* a-In–Ga–Zn–O with cation ratio In:Ga:Zn = 2:1:2, In atom (neighbours O at 2.09, 2.18, 2.20, 2.22 and 2.33 Å; H at 1.81 Å; nearest metal Zn at 2.89 Å; 1.81 Å from the defect) at an O vacancy holding one H (charge +1; as H on metal; the missing O was bonded to 2 In and 1 Ga; nearest metals In at 2.0 Å, Ga at 2.0 Å, In at 2.1 Å, Ga at 3.2 Å and Zn at 3.6 Å): HSE06 ΔSCF on r2SCAN geometries (remark: not checked against measurements; a learned potential made the glass; includes a lasting rearrangement of the glass; without the cell's charged background, about 0.2 eV higher per unit of positive charge) E_B(In 3d) − ⟨E_B(In 3d, defect-free film)⟩ -0.15 eV